First-principles data

At the PBEsol level, hexagonal In7 Sb1 (P-6m2) (remark: doubtful) shows a density of states within about 0.2 eV of the Fermi energy of 0.512 states/eV per atom.
According to PBEsol, CoNi2Cu2 (R3m) (-0.5% biaxial strain in the (0001) plane) has a density of states within about 0.2 eV of the Fermi energy of 0.951 states/eV per atom, a spin polarization ratio near the Fermi energy of -52.20 %, a largest local magnetic moment (spin contribution) of 1.574 Bohr magnetons, a strain energy of 0.740 meV per atom and a mean in-plane stress σ_∥ (positive = tensile) of -2.171 GPa.
According to PBEsol, tetragonal Al1 Co1 Pt1 Ti1 (P4mm) (in the TiRuPtAl lattice) has a density of states within about 0.2 eV of the Fermi energy of 0.887 states/eV per atom, an average electron speed at the Fermi level of 2.618 10⁵ m/s, a spin polarization ratio near the Fermi energy of 2.84 %, a largest local magnetic moment (spin contribution) of 0.697 Bohr magnetons, an isotropically averaged Drude plasma energy of 3.820 eV and an in-plane Drude plasma frequency of 4.233 eV.
According to PBEsol, orthorhombic Mo1 W1 (Ama2) (+1.6% (010) biaxial strain, out-of-plane dimension fixed) has a density of states within about 0.2 eV of the Fermi energy of 0.422 states/eV per atom, a strain energy of 15.91 meV per atom and a mean in-plane stress σ_∥ (positive = tensile) of 10.06 GPa.